Computed values

| crystal | case | theory | remark | E_int at R = 0.7 Å [eV] | E_int at R = 0.8 Å [eV] | E_int at R = 0.9 Å [eV] | E_int at R = 1 Å [eV] | E_int at R = 1.1 Å [eV] | E_int at R = 1.2 Å [eV] |
|---|---|---|---|---|---|---|---|---|---|
| free pair of neutral zirconium and niobium atoms | lowest state found, E(AB) − E(A) − E(B) | scalar-relativistic Hartree-Fock | not checked against measurements | 812.3 | 505.8 | 315.5 | 197.7 | 124.2 | 78.39 |